First-principles data

When gaseous Zr(iPr)(OMe)3 (name: isopropyltrimethoxozirconium) is calculated with ωB97M-V//ωB97X-D3(BJ) (remark: not checked against measurements), the vertical ionization energy is 7.93 eV and the adiabatic ionization energy is 7.11 eV. When the boron-vacancy pair (BSi–VGe) in zinc-blende Si<sub>0.5</sub>Ge<sub>0.5</sub> (atomically ordered alloy, net magnetization 0 μB/cell (q = -1), 1 μB/cell (q = -2)) is calculated with HISS (remark: the same atoms are lower as another defect; the spin is unsure; a lower electronic state was found; the pair isn't bound at some charges; such values missed their lab check), the vertical photoionization energy (electron release from charge -2) is 0.44 eV and the vertical emission energy if radiative (hole capture at charge -2) is 0.91 eV.